When ScAu3Zn2 [P-3m1] is calculated with r²SCAN, the theoretical density is 12.46 g/cm³, the E_hull (compound itself excluded from the hull) is 39 meV atom⁻¹, the cohesive energy is 3.37 eV atom⁻¹ and the DOS(EF) is 0.39 per eV per atom.
When LaZn3AlTi3O12 [R-3] is calculated with r²SCAN, the theoretical density is 5.50 g/cm³, the E_hull (compound itself excluded from the hull) is 307 meV atom⁻¹ and the cohesive energy is 5.60 eV atom⁻¹.
When KZr2ON2 [P3m1] is calculated with r²SCAN, the theoretical density is 5.31 g/cm³, the cohesive energy is 6.08 eV atom⁻¹ and the DOS(EF) is 0.242 per eV per atom.
We ran r²SCAN on LiRuAl2 [P4/mmm] and found that its theoretical density is 4.82 g/cm³, its cohesive energy is 4.29 eV atom⁻¹ and its DOS(EF) is 0.233 per eV per atom.